DFT results

| formula | case | method | remark | Eb(H) at constant q = +1 (vs. free H atom, Eb > 0 means bound) [eV] | Eb(H) at constant q = -1 (vs. free H atom, Eb > 0 means bound) [eV] | Eb(H) at constant q = -2 (vs. free H atom, Eb > 0 means bound) [eV] | binding energy with respect to atomic H (positive = exothermic binding) at EF = EV + Eg/2 of amorphous InGaZnO₄ [eV] | binding energy of H relative to a free H atom (positive if bound), Fermi level at the CBM of amorphous InGaZnO₄ [eV] |
|---|---|---|---|---|---|---|---|---|
| H added to a Ga vacancy near the interface of amorphous SiO₂ on amorphous InGaZnO₄ | 2.6 angstroms inside the InGaZnO₄ (amorphous) from interface 1 | r2SCAN | one site in one model; includes a wider rearrangement of the stack; not checked against measurements | 5.27 | 4.42 | 4.83 | 4.75 | 3.99 |